GeMe4 adsorbed on bare Cu(111), coverage 1.14 per nm², intact | r2SCAN+rVV10 | d_min(H_ads···Cu_surf), nonbonded: 2.34 Å